| Compound | Space group | Case | Theory | Remark | Total energy with respect to the P3m1 structure [meV/atom] |
|---|---|---|---|---|---|
| Zn2SSe | R3m | - | DFT (LDA) | doubtful: it includes the strain energy of another functional's geometry | -3.88 |
| carborundum (SiC) | P6₃/mmc | - | GFN1-xTB (tight binding) | - | 855.9 |
| zinc-blende SiGe | F-43m | - | DFT (r2SCAN) | - | -5.58 |
| ordered Mg₀.₇₅Zn₀.₂₅O | P4/mmm | - | PBE+D3(BJ) | - | -88.17 |
| SiSn | P63mc | - | CHGNet 0.3.0 (machine-learned potential) | - | 2.92 |
| ZnSnS3 | P3m1 | started as Cm | PBE+D3 | doubtful: it includes the strain energy of another functional's geometry | 0.05 |
| ordered In₀.₅Al₀.₅N | I-42d | - | DFT-PBEsol | - | -86.99 |
| RuCo | R-3m | - | MACE-MPA-0 (machine-learned potential) | not the ground state | 67.98 |
| CuAu-ordered In₀.₅Ga₀.₅Sb | - | - | DFT-PBE | - | -14.64 |
| tantalum(IV) carbide (TaC) | P6₃mc | started as P63mc (form 2) | RPBE | doubtful: it includes the strain energy of another functional's geometry | -0.58 |
| wurtzite GeC | P63mc | started as wurtzite | optB88-vdW | - | 4.60 |
| InGaTe2 | I4cm | - | vdW-DF-cx | doubtful: it includes the strain energy of another functional's geometry | -20.85 |
| B2 TiCu | Pm-3m | started as CsCl type | DFT-PBEsol | doubtful | -137.4 |
| zinc monosulfide (ZnS) | P6₃/mmc | - | PW91 | doubtful: it includes the strain energy of another functional's geometry | 342.5 |
| Y₃ScO₆ | R-3 | - | DFT-PBE | - | -100.6 |
| TiTa | R-3m | - | EAM (force field) | - | 31.71 |
| CuPt-ordered InP₀.₅As₀.₅ | - | - | r²SCAN+D3(BJ) | doubtful: it includes the strain energy of another functional's geometry | -1.18 |
| LiSbS₂ | I4₁/amd | - | WC | - | -126.5 |